Simulation summary

At the DFT (PBEsol) level, Fe3Ni in P2/m (+2% uniaxial deformation along [100], cell otherwise fixed) (remark: doubtful) shows a ΔE vs. the undeformed cell of 4.502 meV/atom.
According to DFT (PBEsol), AlBPSb in Pm (-3% biaxial (001) strain at constant perpendicular cell length) has a ΔE vs. the undeformed cell of 19.61 meV/atom and a ⟨σ∥⟩ (tension positive) of -5.837 GPa.
According to DFT (r2SCAN), InGa3Sb3As in R3m (-1% strain applied along the [11-20] axis) has a ΔE vs. the undeformed cell of 0.833 meV/atom and a uniaxial stress (tension positive) of -0.893 GPa.
At the MACE-MPA-0 (machine-learned potential) level, Zn2GaMg in Pmma (+1% strain applied along the [001] axis) shows a ΔE vs. the undeformed cell of 0.249 meV/atom and a uniaxial stress (tension positive) of 0.465 GPa.